Boltzmann equation in PET-MAD, on a structure that the potential relaxed and DFT didn't gives Li4ZrTi3Pd4In4 (P-43m) (temperature: 300) a fractional four-phonon scattering rate Γ_4/Γ_tot of heat-carrying phonons at 300 K from the Boltzmann transport equation (BTE) using an ML interatomic potential of 6.7 %, a phonon mean free path at which the normalized cumulative κ_L reaches 0.5 (BTE with an MLFF, T = 300 K) of 26.0 nm, a MLIP lattice thermal conductivity in the a direction at 300 K from the phonon BTE of 3.40 W/m·K, a κ_L along b at 300 K (BTE, MLIP) of 3.40 W/m·K and a κ_ph ∥ c (300 K, BTE, ML potential) of 3.40 W/m·K.
PBEsol gives the (1 0 1) facet of HfCuSi (Pnma) a vacuum work function of 4.61 eV.
r2SCAN predicts that Sc3SiS2 (Immm) (spin-orbit: if heavy) has an electrical resistivity of a square nanowire 8 nm wide at 300 K (r2SCAN, with any SOC correction) of 28.2 micro-ohm cm.
isotropic Eliashberg theory in PBEsol gives ordered Hf₀.₂₅Ti₀.₇₅N (Pm3̄m) a superconducting critical temperature T_c from the isotropic Eliashberg equations of 10.6 K.
strained cells' stresses (r2SCAN) predicts that CaMg₄SnBi₂ (R3̄m) (temperature: 900, bands: hse06, carriers: electrons, doping: 19) has a longitudinal modulus used as AMSET input of 80 GPa.
When NiAl3 (Pnma) is measured, the Young's modulus is 143 GPa. r2SCAN gives D011 nickel trialuminide a shear modulus of 74 GPa and an elastic modulus (E) of 185 GPa.
G0W0 with spin-orbit coupling predicts that HgCd₂BeTe₄ (Pmm2) has a theoretical band gap of 1.35 eV.
HSE06 gives ordered PtSnSe₀.₅S₀.₅ (P2₁) a theoretical band gap of 0.77 eV.
r2SCAN gives the (101̄1) facet of SrTaN₂ (R3̄m) a γ_surf of 0.93 J m⁻².
r2SCAN+rVV10 gives TlNbSe₃ (P2₁2₁2₁) a B_0 of 35 GPa.
r2SCAN gives galena (lead monosulfide) a magnetization M of 0.00 Bohr magnetons per atom.
r2SCAN+rVV10 predicts that AlGe₈Sb (R3m) has a ρ_calc of 5.06 g/cm³, a formation energy ΔE_cp relative to the most competing phases of 50 meV per atom and a crystal binding energy relative to isolated atoms of 3.90 eV per atom.
r2SCAN predicts that Cu₂HgSiSe₄ (I4̄2m) (temperature: 300) has a phonon thermal conductivity along the c axis at 300 K from r2SCAN Boltzmann transport calculations of 1.16 W/m·K.
HSE06 predicts that BeGe₄O₉ (P2₁/m) has an atomic volume of 9.2 Å³ per atom.
r2SCAN predicts that Sc₄SbSeBr₄ (P3̄m1) has a spectral width of the hyperbolic region of 0.84 eV, a CIELAB chroma C*_ab of 23, a L* value of 52, an a* (CIE 1976 L*a*b*) of 12, a color coordinate b* of 20 and a lowest plasma energy E_p over electric-field directions of 0.03 eV.
derived from displacements and Berry phases for the dielectric response (r2SCAN+U) predicts that BiFe2SbO6 (R3) has an average polar-mode frequency ⟨ω⟩ of 193 cm-1.